At the r2SCAN+U level, Y3CoO6 (Cmc21) shows an E_form of -3.25 eV/atom.